Task: estimate the r²SCAN+rVV10 result for D88 Si₃Zr₅(11-22).
Answer: WF 3.72 eV

Q: What does PBEsol give for Ga₂Th(103) [I4₁/amd, No. 141]?
A: The WF is 4.13 eV.

Q: What does r2SCAN give for GeNiSb(010) [Pbca, No. 61] (without spin polarization)?
A: The WF is 4.56 eV.

Q: What does PBEsol give for SbTi₆Zn(111) [Pm-3, No. 200]?
A: The WF is 3.68 eV.

Task: estimate the r2SCAN result for Cu₃Pd₄Si(116) [I4/mmm, No. 139].
Answer: WF 4.65 eV

Q: What does r2SCAN give for O₅Ti₄(130) [I4/m, No. 87]?
A: The WF is 2.15 eV.

Q: What does r2SCAN give for CuTaTi(102) [P4/nmm, No. 129]?
A: The WF is 3.79 eV.

Task: estimate the r2SCAN result for Fe₂Ga₃(0001) [P-3m1, No. 164].
Answer: WF 4.48 eV

Task: estimate the r2SCAN result for Al₃NZr₅(11-22) [P6₃/mcm, No. 193].
Answer: WF 3.57 eV

Task: estimate the r2SCAN result for LaMgNi₂(001) [Pnma, No. 62] (without spin polarization).
Answer: WF 3.26 eV

Task: estimate the r2SCAN result for the (111) surface of YNi4Pt [Cmmm].
Answer: WF 4.23 eV

Task: estimate the r2SCAN result for C₄CoLu₃(112) [Immm, No. 71].
Answer: WF 3.06 eV

Task: estimate the r²SCAN+D4 result for the (01-12) surface of rhombohedral Sb [R-3m].
Answer: WF 4.22 eV
In experiments on Sb (rhombohedral, R-3m), the work function is 4.55 eV.

Q: What does r2SCAN give for AsGeMo(20-1) [C2/m, No. 12]?
A: The WF is 4.74 eV.

Q: What does r2SCAN give for half-Heusler AuHoPb(110)?
A: The WF is 3.91 eV.

Q: What does r2SCAN give for MoNb₂(211) [I4/mmm, No. 139]?
A: The WF is 3.83 eV.

Q: What does RPBE give for BW₂(112) [I4/mcm, No. 140]?
A: The WF is 4.11 eV.

Q: What does r²SCAN+rVV10 give for α-CTa₂(0001)?
A: The WF is 5.04 eV.

Task: estimate the r2SCAN result for HfReTi(011) [Imma, No. 74].
Answer: WF 2.80 eV

Task: estimate the r2SCAN result for FeNb₆Rh(221) [Pm-3, No. 200].
Answer: WF 3.70 eV

Q: What does r2SCAN give for the (103) surface of AcSi2 [I41/amd]?
A: The WF is 3.84 eV.

Q: What does r2SCAN give for CaFeHP(102) [P4/nmm, No. 129]?
A: The WF is 3.58 eV.

Task: estimate the r²SCAN+rVV10 result for Bi₃Se₂Te₂(201) [C2/m, No. 12].
Answer: WF 4.36 eV

Q: What does r2SCAN give for AgLu₂Ni(110) [P4/mmm, No. 123] (without spin polarization)?
A: The WF is 3.40 eV.